Computed values

According to PBEsol ΔSCF on r2SCAN+rVV10 geometries, an F atom (bonded to W; F-W 1.95 Å; one of 2 alike) of intact adsorbed WF6 on bare GaN(10-10) (coverage 1.01 per nm²) (remark: its lab check passed, but had no case like this; partly dissociated, with a bond stretched by over 18%; less sure, as electrons probably drifted into a level that the hole pulls down) has a core-level F 1s binding energy (from the vacuum level of the adsorbate-free surface, calibrated to one measured line) of 689.77 eV.
At the r2SCAN ΔSCF on r2SCAN+rVV10 geometries level, a surface F atom (bonded to Si, and to Zr of the adsorbate; 0.3 Å above the adsorbate-free surface's top heavy atom) beside intact adsorbed ZrCp(NMe2)3 on dimerized Si(100) (2×1) with a monolayer of F, one on each dimer atom (0.85 nm⁻² coverage) (remark: its lab check passed, but had no case like this; at best metastable, as a reacted form is lower) shows a core-level F 1s binding energy (from the vacuum level of the adsorbate-free surface, calibrated to one measured line) of 690.86 eV.
According to r2SCAN ΔSCF on r2SCAN+rVV10 geometries, an F atom (in C5HF6O2; bonded to C, and to Hf of the surface) of reacted hexafluoroacetylacetone (enol) (split into C5HF6O2 (on Hf and O) and H (on O)) on pristine monoclinic HfO2(001) (0.95 nm⁻² coverage) (remark: its lab check passed, but had no case like this; the surface is metastable, as it has a lower form; other products may be lower) has a core-level F 1s binding energy (from the vacuum level of the adsorbate-free surface, calibrated to one measured line) of 693.21 eV.
At the HSE06 ΔSCF on r2SCAN+rVV10 geometries level, an F atom (bonded to C; 3.6 Å above the adsorbate-free surface's top heavy atom; one of 3 alike) of intact adsorbed hexafluoroacetylacetone (enol) on GaAs(110) (clean surface) (0.74 nm⁻² coverage) (remark: its lab check passed, but had no case like this) shows a core-level F 1s binding energy (from the vacuum level of the adsorbate-free surface, calibrated to one measured line) of 692.27 eV.